Mo2S3Te (C2/m), sheet, 3 layers / r²SCAN+D3(BJ)-ATM (remark: doubtful) / ionization potential 4.54 eV
α-uranium trioxide (P-3m1, no. 164), (10-10) face, 16.3 Å film / HSE06 / ionization potential 8.29 eV
Ba2Sr2P2O (I4/mmm, no. 139), (100) face, 9.6 Å film / SG4 / ionization potential 2.15 eV
MgAs2O6 (P-31m, no. 162), (11-20) face, 9.6 Å film / PBEsol+D3(BJ) / ionization potential 7.64 eV
Zn2NI (Pnma, no. 62), (100) face, 9.5 Å film / PBEsol / ionization potential 5.70 eV
InB3N4 (P3m1), (11-20) surface, 4.1 Å film / r²SCAN / ionization potential 5.09 eV
K4AgCl5 (potassium silver chloride) (I4, no. 79), (110) face, 13.5 Å film / HLE17 / ionization potential 6.38 eV
K2TlCl3 (Immm), (001) surface, 13.3 Å film / PBEsol / ionization potential 4.86 eV
CuSnSbSe3 (P2_1/m, no. 11), (010) face, 6.0 Å film / HSE12s / ionization potential 5.36 eV
Pb2SeTe (Pmn2_1, no. 31), (110) face, 12.6 Å film / HSEsol / ionization potential 4.93 eV
SrRu2O6 (strontium ruthenium oxide) (P-31m, no. 162), (10-11) face, 6.8 Å film / HSE06 / ionization potential 5.23 eV
SnGeS2Se2 (P2_1/m, no. 11), two-dimensional crystal, 4 layers / EV93 / ionization potential 5.54 eV